Simulation summary

We ran DFT (PBEsol) on AuPTeI (space group Pmc21) (remark: doubtful: the cell and its end members may not have kept one structure) and found that its E_mix (ref. AuTe2I and AuP2I, both Pmma) is 24.05 meV/atom.